cotunnite-type BaBrCl by a thermal average over PBEsol's bands (fitted to HSE06's) => HSE06 conductivity effective mass of electrons 0.824 m₀
LuAuO₂ (lutetium gold oxide) (R-3m) by r2SCAN meta-GGA => a-axis lattice thermal conductivity at 300 K (r2SCAN, phonon BTE) 8.31 W/m·K, b-axis κl at T = 300 K obtained by solving the BTE with the r²SCAN functional 8.31 W/m·K, lattice thermal conductivity κL in the c direction at 300 K from the phonon BTE with the r2SCAN functional 6.81 W/m·K, mean free path above which phonons carry half of the heat at 300 K (Boltzmann transport, r²SCAN) 23.7 nm, κL (avg., isotopically pure, 300 K, r2SCAN-BTE) 7.81 W/m·K, four-phonon (4ph) share of scattering among the phonons responsible for heat transport at 300 K from the Peierls–Boltzmann equation in r2SCAN 23.2 %